* Sr3V2O8 [R-3m], Ta substituting for V, 1 in 4: LAK (remark: doubtful: it includes the strain energy of another functional's geometry) substitution energy -0.66 eV
* TaNbCo3Cu [R3m], Hf substituting for Ta, 1 in 4: vdW-DF3-opt1 (remark: doubtful: it includes the strain energy of another functional's geometry) substitution energy -0.54 eV